Calculated properties

| Compound | Space group | Theory | Electron effective mass [m_e] |
|---|---|---|---|
| Bi$_2$Sb$_2$Se$_3$STe$_2$ | Pm, no. 6 | PBE+D3(BJ) | 0.15 |
| MgZn4Se5 | Cm | PBEsol+D3(BJ) | 0.11 |
| SnZn$_3$O$_4$ | Cm, no. 8 | DFT (PBEsol) | 0.38 |
| SnGeW$_2$O$_{10}$ | Pm, no. 6 | DFT (PBE) | 0.74 |